The recoil ejection of HfF from the surface of monoclinic HfO$_2$ ($\bar{1}$11) slab, initially bare and then modified by exchanging O for 2 F (0.8 per nm²) (HfF (bridging ligands included) given a 22.75 eV kick normal to and out of the surface, 6 Hf-O and 2 F-Hf bonds to the surface, Hf lying 1.59 Å below the top atom, 1.31 nm² lateral cell, 0 K, one MD run, desorbing fragment = kicked atoms with retained ligands, minus any fragments that broke loose) was studied in r2SCAN molecular dynamics (remark: may be off, as the trajectory didn't conserve energy well), where its kinetic energy of the departing fragment along the normal (at 12.67 fs) equals 20.84 eV, its kinetic energy of the departing fragment along the normal (at 22.8 fs) equals 18.30 eV, its kinetic energy of the departing fragment along the normal (at 35.78 fs) equals 14.93 eV, its kinetic energy of the departing fragment along the normal (at 49.22 fs) equals 12.00 eV, its kinetic energy of the departing fragment along the normal (at 64.9 fs) equals 9.76 eV and its kinetic energy of the departing fragment along the normal (at 82.01 fs) equals 7.30 eV.